Task: estimate the an optimally tuned hybrid with spin-orbit coupling result for Al2GeSe (space group I-42d).
Answer: calculated Eg 2.0 eV